Simulation summary

Formula  Symmetry  Method  Result
Pd$_5$NbMg$_4$  P4/mmm, #123  HSEsol  calculated E$_{gap}$ 0.00 eV
Bi$_2$Ga$_2$Pt$_4$ZrHf$_3$  C2, #5  r2SCAN+D3(BJ)-ATM  electron band mass 0.72 m0